Crystal, Space group, experiment, Method, Remark, B/G, Speed of longitudinal sound waves [km/s], S-wave velocity V_S [km/s], Mean acoustic wave velocity [km/s], Debye temperature [K], Amorphous limit of the lattice thermal conductivity [W/(m K)]
K2CdCr2O8·2H2O, P-1, -, DFT (r2SCAN), -, 2.14, 4.38, 2.35, 2.62, 333, 0.92
Al2CrZn, I-4m2, -, DFT (r2SCAN), "metallic, and in good metals electrons carry most of the heat", 1.33, 6.25, 3.83, 4.23, 515, 1.3
CuFeTi2, P4/mmm, -, DFT (r2SCAN), "metallic, and in good metals electrons carry most of the heat", 2.53, 5.72, 2.91, 3.26, 404, 1.1
Cu2NbO24P6V3, P1, -, r2SCAN+U, -, 1.76, 6.54, 3.72, 4.13, 527, 1.4
La2O6Te, P212121, -, DFT (r2SCAN), -, 2.42, 5.42, 2.80, 3.13, 377, 1.0
ordered CaIn0.5Ga0.5F4, P2/m, -, DFT (r2SCAN), -, 4.06, 4.38, 1.89, 2.13, 255, 0.73
BaO8RuV2, C2/m, -, DFT (r2SCAN), -, 1.86, 4.75, 2.66, 2.96, 354, 0.91
Fe5Si3, Cmmm, Fe5Si3 (P63/mcm): Debye temperature = 418 K, DFT (r2SCAN), "metallic, and in good metals electrons carry most of the heat", 1.63, 7.94, 4.61, 5.12, 698, 2.0
AuCu2Ti, Fm-3m, -, DFT (r2SCAN), "metallic, and in good metals electrons carry most of the heat", 3.25, 4.64, 2.17, 2.44, 302, 0.86
BBa2GaPt6, R-3m, -, DFT (r2SCAN), "metallic, and in good metals electrons carry most of the heat", 4.55, 3.45, 1.42, 1.61, 178, 0.48
BCoNi, Fmmm, -, DFT (r2SCAN), "metallic, and in good metals electrons carry most of the heat", 2.12, 7.21, 3.88, 4.33, 629, 2.0
AuFe2Sc6, Immm, -, DFT (r2SCAN), "metallic, and in good metals electrons carry most of the heat", 2.26, 4.72, 2.49, 2.78, 305, 0.73
C14H24Cl2N4O10, P-1, -, r2SCAN+rVV10, -, 3.37, 4.13, 1.91, 2.15, 307, 1.0
Al4NiSc5, P4/mmm, -, DFT (r2SCAN), "metallic, and in good metals electrons carry most of the heat", 2.03, 6.40, 3.49, 3.89, 438, 1.1
Ca3Ni2Sn3, C2/m, -, DFT (r2SCAN), "metallic, and in good metals electrons carry most of the heat", 2.01, 3.99, 2.18, 2.43, 253, 0.57
IrPd2Sc5, I4/mcm, -, DFT (r2SCAN), "metallic, and in good metals electrons carry most of the heat", 4.70, 4.42, 1.80, 2.04, 224, 0.61
Ni2RhZn3, Cmmm, -, DFT (r2SCAN), "metallic, and in good metals electrons carry most of the heat", 2.43, 5.40, 2.78, 3.11, 403, 1.2
B2CuO6Sr2, C2/m, -, DFT (r2SCAN), -, 2.47, 5.21, 2.67, 2.99, 390, 1.1
Al4Fe3Ir, Pmmm, -, DFT (r2SCAN), "metallic, and in good metals electrons carry most of the heat", 1.81, 5.59, 3.15, 3.50, 446, 1.2
AgMg4Rh2, R-3m, -, DFT (r2SCAN), "metallic, and in good metals electrons carry most of the heat", 2.42, 4.77, 2.46, 2.76, 317, 0.80
CaFeO4Sr, I4mm, -, r2SCAN+U, "metallic, and in good metals electrons carry most of the heat", 1.82, 7.04, 3.96, 4.41, 565, 1.5
FeSn2, Fddd, -, DFT (r2SCAN), "metallic, and in good metals electrons carry most of the heat", 2.10, 3.92, 2.11, 2.36, 260, 0.62
AcHLiN, P4/nmm, -, DFT (r2SCAN), -, 1.53, 4.26, 2.52, 2.79, 341, 0.87
MnSnS3, Pnma, -, r2SCAN+rVV10, "metallic, and in good metals electrons carry most of the heat", 1.63, 3.87, 2.25, 2.50, 273, 0.63